DFT results

aqueous [Cd(C6H5O2)(H2O)4]⁺, octahedral, singlet, ligand bound by 1 phenolic O and 1 phenolic OH, protonated at coordinated phenolic O; ligand, in any protonation state: catecholate by B3LYP-D4/C-PCM with 12 explicit outer waters => mean bond length from Cd to the ligand's phenolic O 2.239 Å, mean bond length from Cd to the ligand's phenolic OH 2.389 Å, average Cd–OH₂ bond length 2.357 Å, number of H-bonds donated to outer-shell waters 9, number of solute–outer water hydrogen bonds with the solute as acceptor 6